We ran r²SCAN+rVV10 on the reaction BH3(g) + Cl* → BH2* + HCl(g) (exchange with a surface group; the two bonds swap partners) at a surface Ge atom next to Si on chlorine-terminated Si(001)-2×1 surface (A_cell = 2.36 nm²) and found that its TS bond length of the new B-Ge bond is 2.27 angstrom, its TS bond length of the new H-Cl bond is 1.79 angstrom, its TS bond length of the scissile B-H bond is 1.50 angstrom, its TS bond length of the scissile Ge-Cl bond is 2.99 angstrom and its lower bound on the magnitude of the unstable-mode frequency at the transition state is 884 cm⁻¹.

We ran r²SCAN+rVV10 on the reaction BCl3(g) + H* → BCl2* + HCl(g) (exchange with a surface group; the two bonds swap partners) at a surface Ge atom on Ge(111)-H surface (in-plane supercell area 1.25 nm²) and found that its d(B–Ge) at the TS (bond formed) is 2.26 angstrom, its d(Cl–H) at the TS (bond formed) is 1.61 angstrom, its TS bond length of the Ge–H bond that is cleaved is 1.94 angstrom, its TS bond length of the B–Cl bond that is cleaved is 2.38 angstrom and its ν_i(TS), lower bound is 639 cm⁻¹.